DFT results

Calculations on Cd7S4Se3 in R3m with r2SCAN yield a formation energy of -0.79 eV/atom.
Calculations on stannite silver zinc tin sulfide with MS0 yield a formation energy of -0.37 eV/atom.
Calculations on ordered NbSe0.75S1.25 in Cm with rVV10 yield a formation energy of -1.01 eV/atom.
Calculations on MgSi5 in P-6m2 with HSE06 yield a formation energy of 0.56 eV/atom.
With PET-OMAD-S+D3(BJ) (machine-learned potential), we obtain for PdPtS4Cl4 in P-1 a formation energy of -0.49 eV/atom.
Calculations on Bi3Mg4Cs in P4/mmm with MACE-MPA-0 (machine-learned potential) yield a formation energy of -0.35 eV/atom.
Calculations on Sc6Mg2C in Fm-3m with HSE06 (remark: doubtful: it includes the strain energy of another functional's geometry) yield a formation energy of -0.26 eV/atom.
Calculations on MoMn3S8 in R-3m with r2SCAN+rVV10 yield a formation energy of -0.82 eV/atom.
With r2SCAN, we obtain for BiSbS2O2 in Cmcm a formation energy of -0.81 eV/atom.
With r2SCAN, we obtain for AlGa2AsN2 in P3m1 a formation energy of -0.45 eV/atom.
Calculations on Ru5NiCo2 in I4/mmm with r2SCAN+rVV10 yield a formation energy of 0.22 eV/atom.
With HSE06, we obtain for NbCaO3 in R3c (remark: doubtful: it includes the strain energy of another functional's geometry) a formation energy of -2.83 eV/atom.
With HSE06, we obtain for ordered Zn0.5Hg0.5Se in P3m1 a formation energy of -0.56 eV/atom.
Calculations on Al4P2AsSb in R3m with PET-OMat-S (machine-learned potential) yield a formation energy of -0.42 eV/atom.
Calculations on VMoWC3 in P-6 with LDA (remark: doubtful: it includes the strain energy of another functional's geometry) yield a formation energy of -0.18 eV/atom.
With HSE06, we obtain for Ti3AuN in P63/mmc (remark: doubtful: it includes the strain energy of another functional's geometry) a formation energy of -0.99 eV/atom.